{"formula": "SiHI₂* dissociation into SiI₂* and H* on Si-terminated Mo₃Si(110) with 5.9 preadsorbed O atoms per nm²", "case": "1.35 nm² of surface per periodic cell", "xc": "rev-vdW-DF2", "remark": "this method missed its lab check on clean surfaces' barriers; the layer rearranges into a higher form than its reference, and a lower one may exist", "activation barrier from the adsorbed reactant [eV]": 1.01}
{"formula": "surface reaction MoCl₅_ads → MoCl₄_ads + Cl_ads on Mo(321) with 7.2 × 10¹⁴ cm⁻² of preadsorbed CH₃", "case": "1.11 nm² of surface per periodic cell", "xc": "r2SCAN+rVV10//rev-vdW-DF2", "remark": "the same calculation in rev-vdW-DF2 missed its lab check on clean surfaces' barriers; the layer rearranges into a higher form than its reference, and a lower one may exist; the search may have missed a lower arrangement of the layer", "activation barrier from the adsorbed reactant [eV]": 0.40, "energy of the transition state relative to the gas-phase reactant [eV]": -2.75}
{"formula": "reaction Ir(EtCp)(CO)2* → Ir(CO)2* + (EtCp)* on Ir(111) precovered with 1.9 (EtCp) per nm²", "case": "1.61 nm² of surface per periodic cell", "xc": "rev-vdW-DF2", "remark": "this method missed its lab check on clean surfaces' barriers; an adsorbate's ring lies on the surface, and has nearly left its metal; the barrier may be too high, as the path starts above the reactants' lowest state", "activation barrier from the adsorbed reactant [eV]": 0.73}
{"formula": "reaction Al(CH3CH(CH2)CH3)3* → Al(CH3CH(CH2)CH3)2* + CH3CH(CH2)CH3* on Al-terminated RuAl(100) precovered with 1.9 tmm per nm²", "case": "1.61 nm² cell, tmm: trimethylenemethane", "xc": "r2SCAN+rVV10//rev-vdW-DF2", "remark": "the same calculation in rev-vdW-DF2 missed its lab check on clean surfaces' barriers", "activation barrier from the adsorbed reactant [eV]": 0.94}
{"formula": "the reaction CH3CH(CH3)OH* → CH3CH(CH3)O* + H* on Ru(0001) precovered with 1.3 PhEt per nm²", "case": "1.59 nm² cell, PhEt: ethylbenzene", "xc": "optB88-vdW//rev-vdW-DF2", "remark": "the same calculation in rev-vdW-DF2 missed its lab check on clean surfaces' barriers", "activation barrier from the adsorbed reactant [eV]": 0.63}
{"formula": "reaction Rh(cyclo[CCH2CH2CHCHCH2CH2CH])(EtCp)* → Rh(EtCp)* + cyclo[CCH2CH2CHCHCH2CH2CH]* on Rh(100)", "xc": "optB88-vdW//rev-vdW-DF2", "remark": "the same calculation in rev-vdW-DF2 missed its lab check; an adsorbate's ring lies on the surface, and has nearly left its metal; a much lower path may exist; DFT didn't follow the whole path; the saddle is mainly another motion than the bond's breaking", "activation barrier from the adsorbed reactant [eV]": 1.75}
{"formula": "reaction Ni(PF₃)₄* → Ni(PF₃)₃* + PF₃* on Al/Ni-terminated NiAl(110) precovered with 7.3 CH₃ per nm²", "case": "1.64 nm² of surface per periodic cell", "xc": "r2SCAN+rVV10//rev-vdW-DF2", "remark": "the same calculation in rev-vdW-DF2 missed its lab check on clean surfaces' barriers", "activation barrier from the adsorbed reactant [eV]": 1.52, "energy of the transition state relative to the gas-phase reactant [eV]": 0.84, "energy of the transition state less that on the clean surface, both relative to the gas [eV]": -0.16}
{"formula": "the reaction Ti(N(CH3)2)3(Cp)* → Ti(N(CH3)2)3* + (Cp)* on Si-terminated C54-TiSi2(111) precovered with 17.6 Ti per nm²", "case": "1.82 nm² cell", "xc": "optB88-vdW//rev-vdW-DF2", "remark": "the same calculation in rev-vdW-DF2 missed its lab check on clean surfaces' barriers; the program warned about an electronic state; an adsorbed state may be short-lived", "activation barrier from the adsorbed reactant [eV]": 0.04}
{"formula": "H loss from adsorbed SiHCl₃ to give SiCl₃* and H* on the Ni/Si termination of NiSi(111) after preadsorption of 2.6 PF₃/nm²", "case": "1.16 nm² of surface per periodic cell", "xc": "RPBE//rev-vdW-DF2", "remark": "the reactant is unbound in this method, so this means little", "activation barrier from the adsorbed reactant [eV]": 1.46}
{"formula": "AlH(CH₃)I(ads) → AlH(CH₃)(ads) + I(ads) on Al/Cu-terminated θ-CuAl₂(101)", "xc": "RPBE//rev-vdW-DF2", "remark": "the saddle has no imaginary mode on a rigid slab", "activation barrier from the adsorbed reactant [eV]": 0.06, "energy of the transition state relative to the gas-phase reactant [eV]": -0.84}
{"formula": "SiH₃CH₃* dissociation to SiH₂CH₃* + H* on the (112) face of Si-terminated tetragonal MoSi₂ carrying 2.4 (CH₃)₃CN per nm²", "case": "1.65 nm² of surface per periodic cell", "xc": "RPBE//rev-vdW-DF2", "remark": "the reactant is unbound in this method, so this means little", "activation barrier from the adsorbed reactant [eV]": 1.81}
{"formula": "splitting of chemisorbed SiI₃OCH₃ into adsorbed SiI₂OCH₃ and an iodine adatom on Si-terminated NbSi₂(101̄2)", "xc": "r2SCAN+rVV10//rev-vdW-DF2", "remark": "the same calculation in rev-vdW-DF2 missed its lab check; further bonds break past the saddle", "activation barrier from the adsorbed reactant [eV]": 0.20, "energy of the transition state relative to the gas-phase reactant [eV]": -0.61}